Computed values

Task: estimate the DFT-r2SCAN result for copper solute at the Σ3[11̄0](112) symmetrical tilt grain boundary in body-centered cubic molybdenum (Mo substitutional site, 1.4 Å off the boundary plane, 1 solute/0.73 nm²) (remark: this method missed its lab check).
Answer: segregation energy from a substitutional site in bulk Mo (negative if bound) -0.32 eV